Simulation summary

Q: What does HSE06 give for SrAg5 in P6/mmm (+3% biaxial strain in the (11-20) plane)?
A: The wavenumber of the lowest-lying optical phonon at the Brillouin zone centre (negative if imaginary) is 43.01 1/cm.

Q: What does PBEsol give for orthorhombic calcium lead sulfide (CaPb₄S₅) in Immm?
A: The wavenumber of the lowest-lying optical phonon at the Brillouin zone centre (negative if imaginary) is 42.83 1/cm, the average κL at room temperature is 1.902 W m-1 K-1 and the mean κ_lat of the monoisotopic crystal at room temperature is 1.905 W m-1 K-1.